Simulation summary

At the DFT-r2SCAN level, a Zn atom (bonded to 4 O; 3.10 Å from the defect) at interstitial H (charge -1; as a hydroxyl; nearest metals Zn at 2.5 Å, In at 2.7 Å, In at 2.7 Å, Zn at 3.1 Å and In at 3.3 Å) in low-density a-InGaZnO₄ model with ρ = 5.24 g·cm⁻³ (remark: such values missed their lab check; a learned potential made the glass; it may ionize in a larger cell; metals trap two of the electrons, and in HSE06 such forms are almost never as stable as charge +1; includes a lasting rearrangement of the glass) shows a quadrupole coupling C_Q of ⁶⁷Zn of 22.2 MHz and a field-gradient asymmetry η of 0.12.
According to HSE06 + transition-state theory with a kT/h prefactor, an N vacancy near the Si₃N₄/polar-GaN interfaces (6.0 Å into the GaN from interface 2, the N face, (000-1), of GaN against Si3N4, total charge +2, reaction: H in the N vacancy → the vacancy + H on a nearby anion) (remark: one path at one site in one model; not checked against measurements) has a log10 of the zero-point-corrected forward rate per second (at 125 °C) of -17.3 and a log10 of the zero-point-corrected forward rate per second (at 400 °C) of -4.7.
At the DFT-HSE06 level, a bromine-on-carbon substitution (Br_C) in 3C-carborundum (charge +3) (remark: from a small supercell, whose images affect the defect strongly) shows a distance from Br to Si (the 4 nearest Si) of 2.31 Å and a stretching force constant between Br and Si (the 4 nearest Si) of 6.4 eV/Å².
According to r²SCAN-D4//ωB97X-D3(BJ), gaseous TiCl3(OAc) (name: (acetato)trichlorotitanium) (remark: not checked against measurements) has a vertical ionization energy of 10.56 eV, an adiabatic ionization energy of 10.02 eV, a vertical electron affinity of 1.74 eV, an adiabatic electron affinity of 2.24 eV and an anion vertical detachment energy of 2.59 eV.
At the r²SCAN-D4/SMD//B3LYP-D4 level, Si-Si bond cleavage in SiH₂(OH)-SiH₂OH (a cluster model of silicon) by OH⁻ in aqueous solution (3 further explicit waters, etchant at 1 mol/L, an alternative to the lowest path found, associative path) (remark: this method missed its lab check) shows a Gibbs energy barrier at 25 °C (largest rise from the reactants or any minimum reached first) of 68.1 kJ/mol.
According to RPBE ΔSCF on r²SCAN+rVV10 geometries, a Cl atom (in Cl2OP; bonded to P, and to Cu of the surface) of reacted POCl3 (split into Cl2OP (on Cu) and Cl (on Cu)) on uncovered (111) face of copper (coverage 1.14 per nm²) (remark: its lab check passed, but had no case like this; other products may be lower) has a core-level Cl 2p3/2 binding energy (from the Fermi level, calibrated to one measured line) of 198.75 eV.
According to HSE06 on r²SCAN geometries, a Zn atom (bonded to 4 O; 3.73 Å from the defect) at an O vacancy holding two H (charge +2; as one H on metal and a hydroxyl; the missing O was bonded to 3 In and 1 Zn; nearest metals Zn at 1.9 Å, In at 2.2 Å, In at 2.2 Å, In at 2.7 Å and Zn at 3.3 Å) in amorphous indium-zinc oxide (1:1 In:Zn) (remark: such values missed their lab check; a learned potential made the glass; the structure isn't a minimum in HSE06) has a quadrupole coupling C_Q of ⁶⁷Zn of 21.2 MHz.
At the transition-state theory with Eckart tunneling on ωB97M-V//ωB97X-D3(BJ) level, the exchange reaction In(CH₃)₃(g) + SiH₂Cl₂(g) → In(CH₃)₂Cl(g) + SiH₂ClCH₃(g) (remark: not checked against measurements) shows a log10 of the reaction probability per collision (100 °C, high-pressure limit) of -16.6, a log10 of the reaction probability per collision (200 °C, high-pressure limit) of -14.4, a log10 of the reaction probability per collision (300 °C, high-pressure limit) of -12.9 and a log10 of the reaction probability per collision (400 °C, high-pressure limit) of -11.9.
At the optB88-vdW//rev-vdW-DF2 level, HN(CH3)2 adsorbed on Si-terminated C49-TiSi2(021) (axes a < c < b) (remark: the same calculation in rev-vdW-DF2 missed its lab check on binding energies) shows a harmonic free energy of adsorption at 10 Pa (200 °C) of 0.15 eV, a harmonic free energy of adsorption at 10 Pa (300 °C) of 0.41 eV and a harmonic free energy of adsorption at 10 Pa (400 °C) of 0.65 eV.
At the RPBE on r²SCAN geometries level, Co on Ru's site in RuAl (Pm-3m) (remark: not checked against measurements) shows a solution energy (against bulk Co and bulk Ru) of 0.17 eV.
According to HSE06 on r²SCAN+rVV10 geometries, (Mg, Ti)-codoped GaN in the rocksalt structure (4.17% and 4.17% of cation sites, respectively) (stress-free, one quasi-random Ga44Mg2Ti2N48 cell) (remark: this method missed its lab check) has a computed band gap (counting any defect levels) of 2.12 eV.
At the binary-encounter-Bethe (BEB) theory on Hartree-Fock orbitals with an ωB97M-V threshold level, gaseous TeMe (name: methyltellurium) (remark: not checked against measurements) shows a peak total electron-impact ionization cross section of 8.52 Å² and an electron energy at the peak of the ionization cross section of 56 eV.